Calculated properties

At the ωB97X-D3(BJ) level, the gas-phase reaction Hf(NH2)2I2 + NH3 → Hf(NH2)3I + HI shows an internuclear separation of the reacting Hf–I bond in the first reactant of 2.69 Å, a MBO(Hf–I) for the reacting bond in the first reactant of 1.09, a Hirshfeld stockholder charge of the first reactant's hafnium atom of 0.61 e, a second reactant's reacting H–N bond length of 1.01 Å and a Mayer bond order of the reacting H-N bond in the second reactant of 1.00.

At the ωB97X-D3(BJ) level, the gas-phase abstraction HfI4 + GeH3 → HfI3 + GeH3I shows an internuclear separation of the reacting Hf–I bond in the first reactant of 2.64 Å, a MBO(Hf–I) for the reacting bond in the first reactant of 1.26 and a Hirshfeld stockholder charge of the first reactant's hafnium atom of 0.39 e.